Computed values

Y₂Mg₂Ru (I4/mmm, #139), wavelength: 633, thickness: 10 by r²SCAN, from the optical spectrum → plasma frequency of the conduction electrons 4.50 eV